{"formula": "gas-phase reaction MoO2Br2 + C6H5OH → MoO(OC6H5)(OH)Br2", "case": "second reactant: a molecular model of a phenolic hydroxyl; surface modeled: an oxidised carbon mask, or a resist", "xc": "PBE0-D3(BJ)//ωB97X-D3(BJ)", "remark": "not checked against measurements", "singlet TS enthalpy relative to isolated reactants (T = 298 K) [kJ mol⁻¹]": 63.8}
{"formula": "N₂H₄* → NH₂NH* + H* on ethylbenzene-precovered Mo(110) (1.7 molecules/nm²)", "case": "1.75 nm² cell, PhEt: ethylbenzene", "xc": "harmonic transition-state theory on RPBE//rev-vdW-DF2", "remark": "the search may have missed a lower arrangement of the layer", "base-10 logarithm of the forward reaction rate constant in s⁻¹ at 200 °C": 10.6, "base-10 logarithm of the forward reaction rate constant in s⁻¹ at 300 °C": 11.0, "base-10 logarithm of the forward reaction rate constant in s⁻¹ at 400 °C": 11.4, "log10 of the reverse reaction rate per site in s⁻¹ at unit coverages and 300 °C": -1.0}
{"formula": "m-phase ZrO₂ (P21/c) with a cerium content of 6.25% of all cations", "case": "epitaxial constraint: polar phase (001), biaxial strain +2%, orientation of lowest energy for this phase, 1 SQS, Zr₃₀Ce₂O₆₄", "xc": "PBEsol", "remark": "not checked against measurements", "mean static k value at fixed strain": 21.3, "static relative permittivity perpendicular to the film, strain fixed, long and twofold axes in-plane": 24.0, "one third of the trace of the optical dielectric tensor": 5.41, "smallest principal value of εr^S (static)": 18.2, "intermediate principal component of the static permittivity tensor (clamped)": 21.6, "ε_max^S (static, largest principal value)": 24.0}
{"formula": "isolated neutral Sc–I atom pair", "case": "collision: head-on, energy: CM frame, electronic state: lowest found", "xc": "scalar-relativistic CCSD(T)", "remark": "not checked against measurements", "classical turning point at 1 eV [Å]": 1.999, "classical turning point at 3 eV [Å]": 1.913, "classical turning point at 10 eV [Å]": 1.730, "classical turning point at 30 eV [Å]": 1.484, "classical turning point at 100 eV [Å]": 1.162, "classical turning point at 300 eV [Å]": 0.873}
{"formula": "HfO₂ on Si(001) with a nitrided SiO₂ interfacial layer", "case": "N atom (bonded to 1 Si at 1.69 Å and 3 Hf at 2.05 to 2.65 Å; 0.4 Å into the amorphous SiO2 from the SiO2/HfO2 interface nearest the channel's lower face) in a stack", "xc": "r²SCAN ΔSCF on HSE06 geometries", "remark": "atoms' shifts narrowly missed their lab check; one small model of the interface; a final state kept from drawing electrons into an empty level", "XPS binding energy of N 1s from the silicon valence-band edge, calibrated to a single measured peak [eV]": 396.46}
{"formula": "monoclinic HfO₂(-111) hydroxylated to 2.3 OH/nm² at terminal sites and 2.3 OH/nm² at bridging sites", "case": "reaction Hf(NMe2)4 → HfC6H18N3* + C2H6N(H)* (in which the surface's O-H bond parts, with what it took from the surface in brackets; Hf(NMe2)4 = tetrakis(dimethylamido)hafnium), A = 1.31 nm², P = 10 Pa", "xc": "transition-state theory on rev-vdW-DF2//r²SCAN+rVV10", "remark": "this method missed its lab check on sticking probabilities; with estimated vibrations", "lg(k/s⁻¹) for the reaction starting from the adsorbed state, 250 °C": 3.7}
{"formula": "4H-CSi", "sg": "P6₃mc, #186", "case": "interstitial phosphorus (Pᵢ)", "xc": "DD-RSH-CAM", "remark": "a lower state may be missing; a further charge may be stable; this method missed its lab check", "max. stable charge state q [e]": 3, "minimum stable charge state [e]": -1}
{"formula": "SiMeCl3 adsorbed on amorphous SiO2 with 4.1 OH per nm²", "case": "non-dissociative adsorption, θ = 0.69 nm⁻²", "xc": "RPBE-D3//r²SCAN+rVV10", "remark": "the same calculation in r2SCAN+rVV10 missed its lab check; one small patch, and a learned potential made the glass; the surface is metastable, as it has a lower form", "adsorbate binding energy Eb (more negative = stronger binding) [eV]": -0.69}
{"formula": "SiN:H (amorphous, H content 20 at.%, model Si₄₄N₆₂H₂₆)", "case": "one NO molecule, lowest-energy site in one cell, centered 1.69 Å from the nearest atom of the pristine glass, shortest N–N contact 2.11 Å", "xc": "rev-vdW-DF2 on r²SCAN+rVV10 geometries", "remark": "not checked against measurements; the glass is a bond-switching model; the search can miss sites where the gas takes an electron or reacts", "dissolution energy (referenced to the free gas, negative if favorable) [eV]": 0.13}
{"formula": "the gas-phase dissociative electron attachment e⁻ + GeMe(SiH3) → GeMe + SiH3⁻", "xc": "PBE0-D3(BJ)//ωB97X-D3(BJ)", "remark": "not checked against measurements", "0 K thermochemical threshold energy [eV]": 1.05}
{"formula": "wurtzite GaN co-doped with Sr (8.33% of cation sites) and Si (8.33% of cation sites)", "case": "fully relaxed, single Ga₄₀Sr₄Si₄N₄₈ SQS", "xc": "r2SCAN", "remark": "not checked against measurements", "low-frequency dielectric constant for E ⊥ c, clamped cell": 10.57, "static relative permittivity εr along c at constant strain": 12.22}
{"formula": "SiBr4 adsorbed on Si(100)-(2×1), with one Cl on each dimer atom", "case": "coverage 0.85 per nm², intact", "xc": "HSE06-D3//r²SCAN+rVV10", "remark": "not checked against measurements", "adsorbate binding energy Eb (more negative = stronger binding) [eV]": -0.46}
{"formula": "first transition state in the aqueous cleavage of the Si-B bond of SiH2(OH)-BH3⁻ (a cluster model of boron-doped silicon) by HF", "case": "3 further explicit waters, etchant at 1 mol/L, direct path with no adduct; at this point: H transfer", "xc": "ωB97M-V/SMD//B3LYP-D4", "bond order (Wiberg) of the Si–B linkage to the departing fragment": 0.96, "IAO charge on the central Si atom [e]": 0.99, "charge of the departing B atom in the intrinsic atomic orbital basis [e]": -0.59}
{"formula": "In-N bond breaking by HCl(aq) in InN modeled as an InCl₂(H₂O)-NH₂ cluster", "case": "3 additional explicit water molecules, 1 M preassociated etchant, incoming ligand binds to the metal first", "xc": "B3LYP-D4/C-PCM", "remark": "this method missed its lab check; the metal has fewer neighbors than in many solids, so may react far more easily than its film; the metal may hold too few waters; ωB97M-V's barriers on metals are below measured ones", "ΔG at 25 °C from the lower to the upper of the two points defining the ωB97M-V barrier [kJ mol⁻¹]": 50.8}
{"formula": "Ga-doped rutile TiO₂ with 2 Ga replacing Ti and 1 O vacancy per 8 formula units", "case": "most energetically favorable configuration examined, (001) film with 0% biaxial misfit strain, symmetry Cm", "xc": "r²SCAN+rVV10", "remark": "not checked against measurements", "effective CN of Ti atoms": 5.6, "largest titanium shift from the ideal position [Å]": 0.31, "largest oxygen shift from the ideal position [Å]": 0.24}
{"formula": "rutile TiO2 with 1 Si for Ti in 8 formula units", "case": "(110) film clamped to the lattice of RuO2, space group P1, the ideal rutile cell's axes a ≤ b", "xc": "PBEsol on r²SCAN+rVV10 geometries", "remark": "not checked against measurements; for one orientation of the dopants", "average Born effective charge of Ti along the a axis [e]": 6.02, "avg. Ti Born effective charge (BEC, bb component) [e]": 6.04, "mean cc component of the Born effective charge tensor of Ti [e]": 6.79, "average Born effective charge of Si along the a axis [e]": 4.90, "avg. Si Born effective charge (BEC, bb component) [e]": 4.85, "mean cc component of the Born effective charge tensor of Si [e]": 5.32}
{"formula": "melt-quenched amorphous InGaZnO₄ (quench rate 3 K/ps)", "case": "O atom (bonded to 2 In and 1 Ga; 3.22 Å from the defect) at an O vacancy (charge +2; the missing O was bonded to 2 In and 1 Ga; nearest metals In at 2.5 Å, In at 2.6 Å, Ga at 2.6 Å, Ga at 3.2 Å and Zn at 3.2 Å)", "xc": "r2SCAN", "remark": "not checked against measurements; a learned potential made the glass; without the cell's charged background, about 0.2 eV higher per unit of positive charge; with the core hole its sign may differ", "O 1s XPS binding energy shift (initial-state approximation) referenced to the mean of all O sites in the defect-free film [eV]": 0.12, "ΔEB(O 1s, initial state) with respect to the same site in the defect-free cell [eV]": -0.12}
{"formula": "N₂ adsorbate on TiN(111) with a mixed O/O-H termination (2:1) that completely fills the next-layer N sites", "case": "non-dissociative adsorption, θ = 1.08 nm⁻²", "xc": "r²SCAN+rVV10", "remark": "an idealized termination", "surface preparation energy (distortion to the adsorption geometry) [eV]": 0.00, "adsorbate preparation energy [eV]": 0.00, "interaction energy between the deformed adsorbate and the deformed surface [eV]": -0.19, "E_ads,nl (nonlocal dispersion part of the adsorption energy) [eV]": -0.10, "ΔE_ZPE on adsorption [eV]": 0.02, "top harmonic vibrational wavenumber of the adsorbate [cm⁻¹]": 2432}
{"formula": "dissociation of adsorbed AlH into adsorbed Al and H on Co(0001)", "xc": "RPBE//rev-vdW-DF2", "remark": "this method puts whole depositions too far uphill", "surface reaction energy ΔE, each adsorbate in its own cell [eV]": 0.09}
{"formula": "the transition state in the aqueous cleavage of the Si-O bond of Si(CH3)3-OSi(OH)3 (a cluster model of a silylated oxide or low-k film) by water (helped by F⁻)", "case": "3 further explicit waters, etchant at 1 mol/L, direct path with no adduct; at this point: Si-O forms, Si-O breaks and H transfer", "xc": "B3LYP-D4/C-PCM", "interatomic distance r(Si-O) for the bond to the departing group [Å]": 2.306, "imaginary frequency magnitude [cm⁻¹]": 99, "silicon–oxygen separation along the forming bond [Å]": 1.814, "∠(forming bond, bond to LG) [°]": 176}
{"formula": "ScCp2Cl* + AlCl₃* → ScCp2* + AlCl₄* on the Al/Sc-terminated Al₃Sc(111) surface", "xc": "RPBE//rev-vdW-DF2", "remark": "further bonds break past the saddle", "reaction barrier referenced to the separately adsorbed reactants [eV]": 0.90}
{"formula": "clean Cu(111)", "case": "reaction Ru(chd)(CO)3 → Ru(CO)3* + chd* (Ru(chd)(CO)3 = tricarbonyl(1,3-cyclohexadiene)ruthenium), supercell area of 0.88 nm²", "xc": "r²SCAN+rVV10", "remark": "this method missed its lab check on barriers; a lower path may exist; a lower, reacted state exists; crowded by its periodic images", "Ea from the adsorbed state [eV]": 0.09}
{"formula": "the aqueous equilibrium [Mn(H2O)6]²⁺ + NH2OH ⇌ [Mn(NH2OH)(H2O)5]²⁺ + H2O", "case": "ligand, in any protonation state: hydroxylamine", "xc": "ωB97M-V/C-PCM//B3LYP-D4 with no outer waters", "remark": "the same calculation in ωB97M-V/SMD missed its lab check", "log10 of the stability constant at 25 °C": 0.8}
{"formula": "Cu₂O(100) slab with 5.6 bridge-bonded OH per nm² (native Cu oxide model)", "case": "reaction Hf(NMe2)4 → Hf(NMe2)3* + NMe2* (Hf(NMe2)4 = tetrakis(dimethylamido)hafnium) at a full inhibitor layer of aniline (bound by aniline + OH* → C6H6N* + H2O; 4.2 per nm²), less one molecule per cell,, A = 1.43 nm², P = 10 Pa", "xc": "transition-state theory on HSE06-D3(BJ)//r²SCAN+rVV10", "remark": "not checked against measurements; a product has no bond to the surface, and might desorb; a surface atom is drawn up, over an unknown barrier; from a constrained structure, not a true saddle; the product can fall back, so it assumes a further step that takes 1 s; the top may be a constrained point on the way into the layer; with estimated vibrations", "base-10 logarithm of the per-site net rate in s⁻¹ at 150 °C, assuming no competing reactions": -24.5, "base-10 logarithm of the per-site net rate in s⁻¹ at 250 °C, assuming no competing reactions": -21.1, "base-10 logarithm of the per-site net rate in s⁻¹ at 350 °C, assuming no competing reactions": -19.4}